First-principles data

Formula	Symmetry	System	measured	Functional	Remark	Result
amorphous Al2O3 with 7.2 F per nm²	-	In atom (in C2H6In; bonded to 2 C, and to 2 F of the surface) of reacted InMe3 (split into C2H6In (on F) and CH3 (on Al)), coverage 0.90 per nm²	-	PBEsol ΔSCF on r²SCAN+rVV10 geometries	its lab check passed, but had no case like this; one small patch, and a learned potential made the glass; the surface is metastable, as it has a lower form; its calibration, in a metal, may not carry over; other products may be lower	In 3d5/2 core ionization energy (relative to the vacuum level of the surface with no adsorbate, calibrated using one experimental peak) 452.29 eV
quartz (silica)	P3$_2$21	O$_{i}$-Ge$_{Si}$ pair, charge -2, C1 symmetry, atom: the defect's O, with 1 Si and 1 Ge as neighbours	-	r2SCAN	-	bond angle θ(Si-O-Ge) 98 deg
two-atom system of uncharged Ca and Cu in free space	-	lowest electronic state found, head-on collision, by centre-of-mass energy	-	scalar-relativistic CCSD(T)	not checked against measurements	classical turning point at 1000 eV 0.512 Å; classical turning point at 3000 eV 0.3437 Å
O_i defect in amorphous Ga-Zn oxide, cation ratio Ga:Zn = 1:5	-	at a site where it rests at charge 0 as a peroxide ion, with O bonded to Zn at 2.03 Å, Zn at 2.04 Å, and O bonded to Zn at 1.90 Å, Zn at 2.16 Å, Fermi level at the conduction band minimum, against ½O2	-	DD-PBE0	a learned potential made the glass; not checked against measurements, and a related check on crystals missed; a single hole may be bound too weakly; one site in one model	E$_f$ (q = -1) -0.84 eV
proton forming a bond with one N atom in the 180° (21$\bar{3}$0) domain wall of wurtzite-structured GaN	-	an IDB* with a kink every 2½ cells, whose step moves those kinks, charge +1, one defect per 87 Å² of wall	-	LDA on r²SCAN+rVV10 geometries	not checked against measurements	DW migration barrier, defect-free, same wall area 1.146 eV
Si(100)-2×1 with the dangling bond of every dimer atom saturated by one F	-	etch step (*Si)2SiF2 + H2O(g) → (*Si)SiF2(OH) + *SiH (H2O breaking the Si-Si back bond; once the site has reacted with 1 F2), 1.18 nm² cell	-	r²SCAN+rVV10	this method missed its lab check on barriers	activation barrier relative to the adsorbed reactants 1.07 eV; ΔE$_{TS}$ vs. isolated reactants 0.51 eV; back-reaction barrier 1.58 eV
a-InGaZnO$_4$ at a low density of 4.75 g/cm³	-	O atom (bonded to 2 In and 1 Ga; 3.35 Å from the defect) at interstitial H (charge +1; as a hydroxyl; nearest metals In at 2.6 Å, In at 2.6 Å, In at 3.0 Å, Ga at 3.0 Å and Zn at 3.3 Å)	-	r2SCAN	such values missed their lab check; a learned potential made the glass	¹⁷O quadrupolar coupling constant C_Q 4.53 MHz; quadrupolar asymmetry 0.21
the gas-phase ion-pair formation e⁻ + AlCl2(AsH3) → AlCl2⁻ + AsH3⁺ + e⁻	-	-	-	r²SCAN-D4//ωB97X-D3(BJ)	not checked against measurements	thermochemical threshold at 0 K 8.07 eV
Pt3Si	Pnma	r2SCAN structure, axes c < a < b	-	HSE06	-	G/A (ballistic) across (111) 0.243 ×10¹⁵ S/m²
reaction Te(NH$_2$)$_2$⁺(g) → Te(NH$_2$)⁺(g) + NH$_2$(g)	-	-	-	ωB97M-V//ωB97X-D3(BJ)	not checked against measurements; a ground state's spin is unsure	dissociation energy (T = 0 K) 2.68 eV
amorphous As$_2$Se$_3$ network	-	reaction As-As + H2O → As-OH + H-As of one molecule with one As-As bond, at one 2.57 Å bond picked for a low transition state and for a low product, with the attacked As bonded to 2 Se and 1 As, and the leaving As to 2 Se and 1 As at angles of 97° and 98° to the bond, with the molecule beside it, before it reacts	-	r²SCAN+rVV10	a learned potential made the glass	partial charge of the attacked arsenic from Bader analysis 0.31 e; net atomic charge of the leaving As from Bader analysis 0.36 e; QTAIM charge of the molecule's O atom -1.27 e; transferred-H Bader charge 0.62 e
the second transition state in the aqueous cleavage of the P-O bond of PO(OH)2-OPO(OH)2 (a cluster model of phosphosilicate glass) by HF2⁻	-	3 further explicit waters, etchant at 1 mol/L, associative path; at this point: H transfer	-	B3LYP-D4/C-PCM	-	P-O bond distance (bond to the leaving group) 1.753 Å; modulus of the imaginary frequency ω$_i$ 674 cm-1
diamond-cubic Ge	Fd-3m	Ni on Ge's site	Ge (Fd-3m): defect level above the valence band = 0.23 eV (for Ni, acceptor, 0/-, substitutional)	G0W0@r²SCAN + r²SCAN relaxation energies	an unsure finite-size correction; spin-orbit coupling matters here, and is left out; less sure for a partly filled d or f shell; not converged with the cell's size; not checked against measurements	acceptor level (0/-) above E$_v$ 0.36 eV
gas-phase ion-pair formation e⁻ + ZnCl2(NMe3) → ZnCl2⁻ + NMe3⁺ + e⁻	-	-	-	PBE0-D3(BJ)//ωB97X-D3(BJ)	not checked against measurements	thermochemical threshold at 0 K 7.47 eV
Ge-H bond breaking in Ge(OH)$_3$-H (etchant: HF, solvent: water)	-	3 further explicit waters, etchant at 1 mol/L, an alternative to the lowest path found, associative path	-	DLPNO-CCSD(T)/CBS//B3LYP-D4 plus ωB97M-V/SMD solvation	this method missed its lab check; ωB97M-V's barriers for Ge and SiGe are far above those from measured etch rates	activation free energy at 25 °C (largest rise from the reactants or any earlier minimum) 143.1 kJ mol⁻¹
oxygen vacancy (V_O) close to the interface between amorphous Al$_2$O$_3$ and amorphous In$_3$GaZn$_2$O$_8$	-	2.6 Å into the amorphous In3GaZn2O8 from interface 1, total charge 0, reaction: the O vacancy + H2 → 2 H on its cations	-	r2SCAN	one path at one site in one model; not checked against measurements	TS energy referenced to the separated reactants, neutral site and gas-phase H$_2$ 1.39 eV; final-state energy relative to the isolated neutral site and gas-phase H$_2$ 0.49 eV
chlorine atom adsorbed on the Al/Ir termination of IrAl(110)	-	2.0 Cl atoms/nm², most stable site	-	BEEF-vdW on rescaled rev-vdW-DF2 geometries	the same calculation in rev-vdW-DF2 missed its lab check on pure metals	adsorption energy (Cl taken from gaseous HCl minus ½ H2, negative if exothermic) -0.81 eV
Cu(111) slab with a SiH$_3$ adsorbate layer	-	0.9 nm² cell	-	rev-vdW-DF2	-	ΔE$_f$ per adsorbate at 7.8 nm^-2 vs. SiH$_4$(g) and H$_2$(g), mean -0.29 eV
the gas-phase dissociation GeH2(SMe2) → GeH2 + Me2S	-	-	-	r²SCAN-D4//ωB97X-D3(BJ)	not checked against measurements	bond cleavage energy at 0 K 1.16 eV
gallium arsenide (GaAs)	F$\bar{4}$3m	Si_Ga at the Ga core of the 90° Shockley partial dislocation, Burgers vector 1/6⟨112⟩, line along ⟨110⟩, glide plane (111), core structure: glide set, with the double-period reconstruction, one defect per 16.0 Å of line	-	r2SCAN	-	d$_{NN}$(Si) at the dislocation core, q = +1 2.37 Å; q_Löwdin(Si) at the dislocation core, defect charge q = +1 0.27 e; separation between the most favourable binding site and the centre of the dislocation core in charge state +1 1.0 Å; excess Voronoi volume of its most stable site in the clean dislocation core, for charge state +1 -0.3 %
*RuO$_2$ → *RuO + *O on Ru(0001) predosed with nitrogen to 5.9 atoms nm⁻²	-	1.02 nm² cell	-	RPBE//rev-vdW-DF2	-	E$_a$ from the adsorbed reactant 0.49 eV; reverse reaction barrier with respect to separately adsorbed products 0.87 eV; E$_{TS}$(covered) − E$_{TS}$(clean), both relative to the gas phase 0.92 eV
the aqueous half-reaction [Cu(C10H12N2O8)]²⁻ + H2O + e⁻ ⇌ [Cu(C10H12N2O8)(H2O)]³⁻	-	ligand, in any protonation state: ethylenediaminetetraacetate	-	ωB97M-V/C-PCM//B3LYP-D4 with no outer waters and a literature proton hydration energy	the same calculation in ωB97M-V/SMD missed its lab check	standard redox potential (vs. SHE) -0.99 V
gas-phase dissociative electron attachment e⁻ + MoCl(NMe2) → MoCl⁻ + NMe2	-	-	-	B2GP-PLYP-D3(BJ)//ωB97X-D3(BJ)	not checked against measurements; a ground state's spin is unsure	thermochemical threshold at 0 K 2.07 eV
CH$_3$CH$_2$OH* → CH$_2$CH$_2$OH* + H* on Rh(111) already carrying 9.9 × 10¹⁴ CO/cm²	-	1.01 nm² cell	-	RPBE//rev-vdW-DF2	-	reverse reaction barrier with respect to separately adsorbed products 0.39 eV; E$_{TS}$(covered) − E$_{TS}$(clean), both relative to the gas phase 1.27 eV
molybdenum mononitride (MoN)	Pnma	Cu$_{Mo}$ center, rich limits set by the pure elements or spontaneous vacancies, ignoring other compounds	-	r2SCAN	not checked against measurements; the perfect host can distort, which makes this less sure	Cu impurity formation energy in the Mo-rich limit, referenced to bulk Cu 2.05 eV; Cu impurity formation energy in the N-rich limit, referenced to bulk Cu 1.02 eV
dissociation of adsorbed CH$_2$N into adsorbed CH$_2$ and N on Co(0001)	-	-	-	r²SCAN+rVV10//rev-vdW-DF2	the same calculation in rev-vdW-DF2 missed its lab check	E$_a$ from the adsorbed reactant 1.55 eV
ferroelectric lithium tantalate	-	W$_{i}$ center	-	r²SCAN with HSE06 band edges	a lower state may be missing; a further charge may be stable; the guest may have taken a host atom's site	highest stable charge state 6 e
2H-MoSe2 (P63/mmc) with Nb on 4.17% of the Mo sites (6.7×10²⁰ cm⁻³)	-	bulk layered crystal, periodic array of neutral dopants, at the undoped r2SCAN+rVV10 lattice	-	r²SCAN+rVV10	not checked against measurements; rough, as the carriers share unlike valleys	mean stress-free linear lattice strain -0.024 %; lattice strain parallel to c on releasing the cell constraint -0.731 %; linear strain transverse to c on releasing the cell constraint 0.330 %; Δa/a per unit doping concentration -0.36 Å^3; calculated bandgap variation arising from impurity-induced lattice strain alone -0.042 eV
CH$_3$CH* fragmentation step giving CH$_3$* + CH* on a θ-CuAl$_2$(001) slab terminated by Al	-	-	-	optB88-vdW//rev-vdW-DF2	not checked against measurements	Δ$_r$E for separately adsorbed species -0.21 eV
the reaction AlH2(acac)* → AlH(acac)* + H* on Al/Sc-terminated Al3Sc(111)	-	acac: acetylacetonate	-	harmonic transition-state theory on RPBE//rev-vdW-DF2	-	log10 of the reverse reaction rate per site in s⁻¹ at unit coverages and 300 °C 1.3; common logarithm of the reaction probability per molecule striking the surface from the gas at 300 °C -7.7
monoclinic HfO2	P21/c	interstitial O next to interstitial O, charge +1, at a 3-fold site of O, C1 symmetry	-	RPBE at r²SCAN's lattice	-	length of the defect's shortest O-O bond 1.423 Å; bond length O-O (the 2nd shortest at the defect) 1.496 Å
amorphous 1:1:4 indium-gallium-zinc oxide	-	O atom (neighbours Ga at 1.83 Å (which has 4 O), Ga at 1.85 Å (4 O), In at 2.23 Å (6 O); 2.88 Å from the defect) at an O vacancy holding one H (charge +1; as H on metal; the missing O was bonded to 1 In, 1 Ga and 1 Zn; nearest metals In at 1.8 Å, Zn at 2.5 Å, Ga at 2.6 Å, In at 3.2 Å and Zn at 3.4 Å)	-	r2SCAN	not checked against measurements; a learned potential made the glass; without the cell's charged background, about 0.2 eV higher per unit of positive charge; with the core hole its sign may differ	initial-state chemical shift of the O 1s binding energy from its mean in the defect-free film 0.56 eV; initial-state contribution to the O 1s binding energy shift, referenced to the same atom with no defect present 0.30 eV